Task: estimate the GGA-PBEsol result for Ruddlesden-Popper Rb₃Cd₂Cl₇.
Answer: Voigt–Reuss–Hill shear modulus 10.34 GPa, Young's modulus (Voigt–Reuss–Hill average) 27.32 GPa, elastic modulus C11 49.82 GPa, elastic modulus C12 12.23 GPa and elastic modulus C13 15.19 GPa